DFT results

Q: What does DFT (LDA) give for MgSc2Hf(10-10) surface (R-3m, No. 166) (film thickness 3.7 Å) (remark: doubtful: a label or description may not fit the structure that was computed)?
A: The density of electronic states g(E) within roughly 0.2 eV on either side of the Fermi level is 1.747 states/eV per atom.

Task: estimate the optB86b-vdW result for MgRuNiGa(110) surface (F-43m, No. 216) (film thickness 8.4 Å) (remark: doubtful).
Answer: density of electronic states g(E) within roughly 0.2 eV on either side of the Fermi level 0.771 states/eV per atom